When Re on Al's site in α-Al2O3 (R-3c) (net spin 3 μB at charge +1 and 2 μB at charge 0) is calculated with r2SCAN, the mass-weighted atomic displacement between the relaxed +1 and 0 charge states is 0.98 amu^½ Å and the largest shift in atomic position between the relaxed +1 and 0 charge states is 0.08 Å.
We ran ωB97M-V/SMD//B3LYP-D4 on the In-O bond-breaking step in wet etching of In2O3 (modeled by the InCl2(H2O)-OIn(OH)2(H2O) cluster) by liquid water (pure-water hydrolysis, 3 explicit water molecules added) (remark: this method missed its lab check; the metal has fewer neighbors than in many solids, so may react far more easily than its film; the metal may hold too few waters; ωB97M-V's barriers on metals are below measured ones; forms with a further bridge, which can be much lower, were left out) and found that its Gibbs free energy of activation ΔG‡ at 25 °C for the greatest climb from the reactants or any previously reached minimum is 37.8 kJ mol⁻¹ and its decadic logarithm of the Eyring–Polanyi rate per bond in s⁻¹ at 25 °C in neat water is 6.2.
When an O atom (bonded to 3 Ga and 1 Zn at 1.85 to 2.07 Å) in In-Ga-Zn oxide (amorphous, 1:4:1 metal atomic ratio) (quenched structure 7, no defects) is calculated with r²SCAN with semicore states (remark: such values missed their lab check; a learned potential made the glass), the NQCC C_Q for ¹⁷O is -2.32 MHz.
When an O atom (bonded to 2 In and 2 Zn; 3.80 Å from the defect) at interstitial H (charge -1; as a hydroxyl; nearest metals Zn at 2.2 Å, Zn at 2.4 Å, Zn at 2.5 Å, In at 2.7 Å and In at 2.7 Å) in a-InZnO (In:Zn = 1:2) is calculated with LAK on r²SCAN geometries (remark: such values missed their lab check; a learned potential made the glass; metals trap two of the electrons, and in HSE06 such forms are almost never as stable as charge +1; includes a lasting rearrangement of the glass), the NQCC C_Q for ¹⁷O is 1.34 MHz.